With r²SCAN, we obtain for ordered Mg0.25Zn0.75 [R-3m, No. 166] a bare intraband plasma frequency ħω_p of 6.14 eV, a minimum unscreened plasma energy over polarizations of 6.02 eV, an energy of the lowest plasmon mode of 11.97 eV, a Q_LSP (−ε′/ε″) at 633 nm of 0.78, a percentage of solar radiation absorbed by an opaque slab of 23 % and a visible light transmittance of a 10 nm film of 11 %.